Computed values

Within PBEsol on r2SCAN geometries, Sb_Mo substitutional defect in amorphous Mo$_{2}$C (averaged over sites) (remark: not checked against measurements; a learned potential made the glass; only 2 sites gave a value; sites were chosen for an easy hop of the host's atom) is found to have a barrier to hop into a neighbouring Mo vacancy of 0.57 eV.

P_Mo substitutional defect in amorphous Mo$_{2}$C (averaged over sites) was studied in PBEsol on r2SCAN geometries (remark: not checked against measurements; a learned potential made the glass; some hops end in hardly any well; some hops don't start from their lowest state; sites were chosen for an easy hop of the host's atom), where its barrier to hop into a neighbouring Mo vacancy equals 0.98 eV.

Y_Mo substitutional defect in amorphous MoN (averaged over sites) was studied in r²SCAN (remark: not checked against measurements; a learned potential made the glass; other atoms move most in some hops; some hops don't start from their lowest state; the glass settled further at some sites; sites were chosen for an easy hop of the host's atom), where its barrier to hop into a neighbouring Mo vacancy equals 0.61 eV.